DFT results

r²SCAN predicts that an As_Se center in tetragonal Cu2CdGeSe4 (1 in 16) has a lattice constant a of 5.755 Å, a lattice constant c of 11.14 Å, a mean distance from the doped site to its 4 nearest neighbours of 2.419 Å and a change in volume per atom of -0.135 %. GGA-PBEsol gives an Al_Zn center in FeIr2Zn (P4/mmm) (1 in 8) a lattice constant a of 2.726 Å, a lattice constant c of 7.059 Å, a mean distance from the doped site to its 12 nearest neighbours of 2.693 Å and a change in volume per atom of 0.101 %.